B4As3P [#8] by PET-OMAD-S (machine-learned potential) => isotropic aggregate V_P 7.760 km/s, polycrystalline transverse sound velocity 4.836 km/s, elastic Debye temperature θ_D 672.9 K